LDA gives Cs2MnCl4 (C2/m) a calculated largest energy gap near the Fermi level of 2.423 eV and a calculated energy gap between occupied and unoccupied states of 2.423 eV.